Calculated properties

optB88-vdW run on tetragonal Ba1 Be2 P2 in I4/mmm finished: ΔHf = -0.84 eV per atom
MS0 run on orthorhombic Cd1 Hg3 Rh2 in Cmmm finished: ΔHf = 0.08 eV per atom
rSCAN run on cubic Fe3 Rh1 in Pm-3m (remark: not the ground state) finished: ΔHf = 0.00 eV per atom
mBEEF run on trigonal Hf1 Se6 Sn1 Zr1 in P312 (remark: doubtful: it includes the strain energy of another functional's geometry) finished: ΔHf = -1.00 eV per atom
optPBE-vdW run on monoclinic Cd3 Hg1 Te6 Zn2 in Cm finished: ΔHf = -0.37 eV per atom
DFT-LDA run on trigonal Mo2 Pt2 Se7 Te1 in P3m1 (remark: doubtful: it includes the strain energy of another functional's geometry) finished: ΔHf = -0.32 eV per atom
r2SCAN+D3(BJ)-ATM run on K2Li2SnSe4 in C2/m finished: ΔHf = -1.15 eV per atom
DFT (PBEsol) run on GaBr2I in P63/mmc finished: ΔHf = -0.41 eV per atom
DFT (PBEsol) run on orthorhombic F1 H7 Mg1 Sr1 Zn2 in Amm2 finished: ΔHf = -0.42 eV per atom
DFT (PBEsol) run on tetragonal Hg1 Ni2 Sc3 in P4/mmm finished: ΔHf = -0.51 eV per atom
r2SCAN+D3(BJ) run on monoclinic Br1 Cl5 I2 Pt2 in Cm (remark: doubtful) finished: ΔHf = -0.60 eV per atom
r2SCAN+D4 run on triclinic Al4 At4 Se3 Te1 in P1 (remark: doubtful: it includes the strain energy of another functional's geometry) finished: ΔHf = -0.84 eV per atom
HSE06 hybrid DFT run on PbHg2Zn2Se5 in I-4m2 finished: ΔHf = -0.51 eV per atom
HSE06 hybrid DFT run on cubic Al1 Ba1 F6 in Fm-3m finished: ΔHf = -3.14 eV per atom
r2SCAN meta-GGA run on hexagonal Ga1 Ru6 Sn4 Zn1 in P6/mmm (remark: doubtful) finished: ΔHf = 0.05 eV per atom
DFT (PBEsol) run on cubic Fe3 Ru1 Sc4 in Im-3m finished: ΔHf = -0.15 eV per atom
DFT-LDA run on monoclinic Al3 As1 In4 P6 in Cm (remark: doubtful: it includes the strain energy of another functional's geometry) finished: ΔHf = -0.36 eV per atom
HSE06 hybrid DFT run on orthorhombic As1 Fe4 P1 in Imma (remark: not the ground state; doubtful: it relaxed to a cell whose proportions differ from the given one's by over 8%) finished: ΔHf = -0.19 eV per atom
HSE06 hybrid DFT run on MoSiSb in I4mm (remark: doubtful: it includes the strain energy of another functional's geometry) finished: ΔHf = 0.07 eV per atom
MS1 run on tetragonal Ge1 Ir3 in I4/mcm finished: ΔHf = -0.10 eV per atom
BEEF-vdW run on Sc4AuZn3 in P4/mmm (remark: doubtful: it includes the strain energy of another functional's geometry) finished: ΔHf = -0.46 eV per atom
DFT (PBEsol) run on SrNiAuZn2 in Cmcm finished: ΔHf = -0.32 eV per atom
DFT-LDA run on hexagonal Al1 Mo4 N2 Si1 in P-6m2 (remark: doubtful: it includes the strain energy of another functional's geometry) finished: ΔHf = -0.49 eV per atom
optB86b-vdW run on Cd2SSe in P-4m2 finished: ΔHf = -0.62 eV per atom